First-principles data

1. Sn in place of one Ti atom 4.2 Å below the TiN(100) surface: RPBE on rescaled rev-vdW-DF2 geometries (remark: the same calculation in rev-vdW-DF2 missed its lab check on pure metals) substitution energy (Sn taken from solid α-Sn, Ti returned to solid Ti) 6.80 eV
2. AlN, pair made of a substitutional Y impurity at the Al site and a substitutional Ge impurity at the Al site (YAl–GeAl), charge 0, spin 1/2, about C1 symmetry, nucleus: N with 3 Al at 1.87 to 1.92 Å and 1 Ge at 1.95 Å, 1.95 Å from the atom with the most spin: HSE06 (remark: this charge is never the stable one) isotropic ¹⁴N hyperfine coupling a 62.8 MHz, axial ¹⁴N hyperfine coupling b (A∥ = a + 2b) 5.58 MHz, quadrupole coupling eQVzz/h of ¹⁴N 1.63 MHz, field-gradient asymmetry η 0.22, net spin on the atom (in its Voronoi cell) 0.126 electrons, net s spin on the atom (in its PAW sphere) 0.021 electrons